{"compound": "second transition state in the aqueous oxidation of the Si-As bond of SiH2(OH)-AsH2 (a cluster model of arsenic-doped silicon) by peracetic acid with HF", "system": "3 further explicit waters, etchant at 1 mol/L, its parts already together, multistep oxidation; at this point: As-O forms, Si-As breaks, O-O breaks and 2 H transfers", "method": "B3LYP-D4/C-PCM", "Si-As distance (bond to the leaving group) [Å]": 2.475, "magnitude of the imaginary frequency [cm-1]": 372}